First-principles data

| crystal | space group | system | functional | remark | result |
|---|---|---|---|---|---|
| Ca2Cu3AlSn4 | P-4m2 | - | r²SCAN | - | volume 21.6 Å³ per atom |
| hexagonal SrAu3Ag2 | P6/mmm | - | HSE | - | density of states within about 0.4 eV of the Fermi level 0.338 states/eV per atom |
| Hf4C2SbTe | P-6m2 | N substituting for C, 1 in 8 | HSE | - | substitution energy -0.78 eV |
| La4Cu2O | I4/mmm | (100) surface, 4.9 Å film | BLYP | doubtful: it includes the strain energy of another functional's geometry | surface energy 0.70 J/m² |
| orthorhombic FeCo4Pd3Pt2 | Pmmm | - | PET-OMat-S (machine-learned potential) | - | transverse speed of sound in a polycrystal 2.620 km/s; elastic Debye temperature 363.9 K |
| monoclinic BeHg5Te6 | Cm | (010) surface plane, 6.7 Å thick film | SCAN+rVV10 | - | electron affinity 4.09 eV |
| triclinic Zr2I2BrCl | P1 | - | rVV10 | doubtful | mean electron mass 0.86 electron masses |
| tetragonal Ba3Lu2O6 | I4/mmm | (101) surface plane, 8.4 Å thick film | HISS+SOC | doubtful: it includes the strain energy of another functional's geometry | surface energy 0.72 J/m² |
| YZrZn2 | - | (110) film, about 7 Å thick (on the ordered crystal's own axes), with La for the outermost Y | HSEsol | - | calculated band gap 0.00 eV |
| MgZr2Au3 | - | (101)-cut slab, ~12 Å slab cut parallel to the {301} planes of the tetragonal parent structure | optPBE-vdW | - | work function 4.15 eV |
| Mg6S5Se | C2/m | (010) surface, 5.5 Å film | SCAN+rVV10 | - | ionization potential 4.82 eV |
| RuCoNi6Si8 | Pm | Al substituting for Si (site 7 of 8), 1 in 16 | HSE | - | substitution energy 0.06 eV |